Calculated properties

Q: What does HSE06 on r2SCAN geometries give for an O atom (bonded to 1 In and 2 Ga; 2.57 Å from the defect) at interstitial H (charge -1; as H on metal; nearest metals Zn at 1.7 Å, Ga at 1.7 Å, Zn at 2.7 Å, Ga at 3.2 Å and Ga at 3.2 Å) in InGaZnO4 (amorphous) (remark: such values missed their lab check; a learned potential made the glass; usually not the lowest form at this charge)?
A: The ¹⁷O quadrupole coupling constant (C_Q) is 5.25 MHz.